With r²SCAN on HSE06 geometries, we obtain for Ge on Si's site next to interstitial Cu in α-quartz SiO2 (P3221) (charge 0, spin 1/2, about C1 symmetry, nucleus: Cu with 2 O at 1.93 to 1.98 Å and 1 Ge at 2.33 Å, part of the defect and with the most spin) (remark: transition-metal guests' couplings missed their lab check; this charge is never the stable one; the orbital term is left out, and may be large) an anisotropic part (A∥ − A_iso)/2 of the ⁶³Cu hyperfine interaction of -93.7 MHz.